Simulation summary

tetragonal Sr$_{4}$RuFe$_{3}$O$_{12}$ (space group No. 123), neutral $\mathrm{Ru_{Fe}}$ (site 1 of 3), 40-atom cell, from the pure elements / r²SCAN (remark: doubtful) / formation energy E$_{f}$: 0.81 eV
orthorhombic Rb$_{2}$Co$_{2}$NiS$_{4}$ (space group No. 69), neutral $\mathrm{Ni_{Co}}$, 36-atom cell, from the pure elements / PET-OMat-S (machine-learned potential) / formation energy E$_{f}$: -0.11 eV
Y8IrZn2 (space group P-1), neutral Zn vacancy, 33-atom cell, from the pure elements / HSE06 (remark: doubtful: it includes the strain energy of another functional's geometry) / formation energy E$_{f}$: 1.45 eV
monoclinic Bi$_{2}$InSe$_{4}$I (space group No. 12), neutral $\mathrm{Kr_{i}}$, 24-atom cell, from the pure elements / HSE06 (remark: doubtful: it includes the strain energy of another functional's geometry) / formation energy E$_{f}$: 2.02 eV